HfCuZn2 [F-43m] by r2SCAN meta-GGA -> average volume per atom 14.9 Å3/atom